Calculated properties

transition-state theory on rev-vdW-DF2//r²SCAN+rVV10 predicts that the reaction Mo(C6H6)2 → C12H11Mo* + H* (by C-H scission) at a full inhibitor layer of acetylacetone (enol) (bound by Hacac → C5H7O2* + ½ H2; 2.7 per nm²), less one molecule per cell, on bare W(110) (1.48 nm² cell, gas at 10 Pa) (remark: not checked against measurements; a spectator ligand has slipped on or left its metal; other bonds change too; with estimated vibrations) has an Arrhenius activation energy referenced to the adsorbed state at 250 °C of 0.33 eV, a log10 of the surface reaction rate constant relative to the adsorbed state, k in s⁻¹, T = 250 °C of 9.9 and a common logarithm of the rate coefficient for the reverse process (per second) at 250 °C of 4.8.